First-principles data

Task: estimate the CAM-B3LYP result for Be₄Cd₂Se₃Te₃ [P3m1, trigonal].
Answer: theoretical E_gap 3.94 eV

Task: estimate the DFT (r2SCAN) result for Ba₄LiNb₂O₁₂Ta [I4/mmm, tetragonal].
Answer: theoretical E_gap 2.94 eV

Q: What does TASK give for Sn2TiPbO6 [P4mm]?
A: The theoretical E_gap is 1.52 eV.

Task: estimate the HISS result for S [Pm-3m, cubic].
Answer: theoretical E_gap 0.00 eV
In experiments on S (Fddd), the band gap is 2.65 eV (298 K).

Q: What does HSE06+D3(BJ) give for C₁₀H₁₆O₅ [P1, triclinic] (at 0.5 GPa)?
A: The theoretical E_gap is 7.16 eV.

Q: What does rev-vdW-DF2 give for BIr [Cmcm, orthorhombic] (under biaxial strain of +3% in the (010) plane)?
A: The theoretical E_gap is 0.00 eV.

Task: estimate the r2SCAN-L result for Au₅Mn [Pmmn, orthorhombic] ((010)-layered antiferromagnetic order).
Answer: theoretical E_gap 0.00 eV

Task: estimate the hybrid DFT (HSE06) result for CaLu₂O₄ [Fd-3m, cubic].
Answer: theoretical E_gap 5.41 eV

Task: estimate the DFT (PBEsol) result for HfRh₅ [Cmmm, orthorhombic] (at 8 GPa).
Answer: theoretical E_gap 0.00 eV

Q: What does DFT (PBEsol) give for Pd6In2BiSb [P-6m2] (on the lattice of Ni6In2BiSb)?
A: The theoretical E_gap is 0.00 eV.

Task: estimate the DFT (LDA) result for NTi₂Zr [Cmmm, orthorhombic].
Answer: theoretical E_gap 0.00 eV

Task: estimate the optB88-vdW result for Cr₂Mn₃V [P4/mmm, tetragonal] (under +2.25% shear between [001] and [110]).
Answer: theoretical E_gap 0.00 eV

Q: What does DFT (LDA) give for BaScRhO6 [P312]?
A: The theoretical E_gap is 0.00 eV.

Task: estimate the hybrid DFT (HSE06) result for CsF₅NiRb [Imm2, orthorhombic].
Answer: theoretical E_gap 3.77 eV

Task: estimate the optB88-vdW result for Ba₂CaSSe₃Sr [C2/m, monoclinic] (C2/m-type order, 50% pairs of dissimilar atoms).
Answer: theoretical E_gap 1.93 eV

Q: What does hybrid DFT (HSE06) give for R-Nb₂O₅ [C2/m, monoclinic] (under biaxial strain of +2% in the (010) plane)?
A: The theoretical E_gap is 4.03 eV.
In experiments on unstrained Nb2O5 (phase not stated), the band gap is 3.4 eV (approximate).

Task: estimate the DFT (r2SCAN) result for Al₂Ru₅ [R-3m, rhombohedral].
Answer: theoretical E_gap 0.00 eV

Task: estimate the SOGGA11-X result for ordered AlTe₀.₅Se₀.₅ [P6₃mc, hexagonal].
Answer: theoretical E_gap 3.40 eV

Task: estimate the vdW-DF-cx result for Al₃Mn₂Ni [P4/mmm, tetragonal].
Answer: theoretical E_gap 0.00 eV

Task: estimate the HSE06+D3 result for BiBrSe [P3m1, trigonal].
Answer: theoretical E_gap 1.93 eV
In experiments on BiBrSe (Pnma), the optical gap is 1.54 eV (light polarised E perpendicular to c).

Q: What does hybrid DFT (HSE06) give for S₃Sr [Aea2, orthorhombic] (under biaxial strain of -2.4% in the (001) plane)?
A: The theoretical E_gap is 2.25 eV.

Task: estimate the hybrid DFT (HSE06) result for FeLuSi [I4/mmm, tetragonal] (remark: doubtful: it relaxed to a cell whose proportions differ from the given one's by over 8%).
Answer: theoretical E_gap 0.00 eV

Task: estimate the DD-r2SCANH result for F₅I [Cmc2₁, orthorhombic] (under biaxial strain of +2% in the (001) plane).
Answer: theoretical E_gap 9.64 eV

Q: What does HSEsol give for TaVW₂ [Fm-3m, cubic]?
A: The theoretical E_gap is 0.00 eV.

Q: What does TM give for AlCa₂Cu₃Ga₄ [P-4m2, tetragonal]?
A: The theoretical E_gap is 0.00 eV.

Q: What does LAK give for O₆PbPdPt₂ [Cmmm, orthorhombic]?
A: The theoretical E_gap is 0.00 eV.

Q: What does hybrid DFT (HSE06) give for ClCoTe [P2₁/m, monoclinic]?
A: The theoretical E_gap is 1.54 eV.

Q: What does DFT (PBEsol) give for MgRhCo2C [P4/mmm]?
A: The theoretical E_gap is 0.00 eV.

Task: estimate the r2SCAN0 result for AlGaN2 [P3m1] (P3m1 order with 38% unlike pairs).
Answer: theoretical E_gap 5.17 eV

Task: estimate the DFT (LDA) result for AgAlY [P6₃/mmc, hexagonal] (using the YZnAl cell parameters).
Answer: theoretical E_gap 0.00 eV

Q: What does DFT (PBEsol) give for NaPbCoH6 [F-43m]?
A: The theoretical E_gap is 1.08 eV.

Task: estimate the DFT (r2SCAN) result for Pd₂Si₃Zr [I4/mmm, tetragonal].
Answer: theoretical E_gap 0.00 eV